compound & symmetry & theory & result \\
\hline
Co3Ge4 & C2/m, No. 12 & r2SCAN & elastic constant (C44) 83.1 GPa; elastic constant (C55) 69.5 GPa; elastic constant (C66) 71.5 GPa; elastic constant (C15) -28.9 GPa; elastic constant (C25) 20.6 GPa; elastic constant (C35) -13.0 GPa \\
Bi4Pd4Zr3 & Pm, No. 6 & r2SCAN & elastic constant (C11) 100 GPa; elastic constant (C12) 63.8 GPa; elastic constant (C13) 72.1 GPa; elastic constant (C22) 131 GPa; elastic constant (C23) 85.9 GPa; elastic constant (C33) 129 GPa \\